Computed values

Task: estimate the rev-vdW-DF2 result for Ru(10-10) with adsorbed HBr and no other surface species or termination layer (not dissociated, surface concentration 1.09E14 cm-2) (remark: at best metastable, as a reacted form is lower in r2SCAN+rVV10).
Answer: d_min(Br_ads-Ru_surf) 2.68 angstrom